First-principles data

PET-OMAD-S (machine-learned potential) gives cubic cesium potassium antimonide a cell volume per atom of 38.9 Å^3/atom. PBE0 gives ordered MgTe$_{0.25}$S$_{0.5}$Se$_{0.25}$ (No. 25) a calculated E$_{g}$ of 3.26 eV.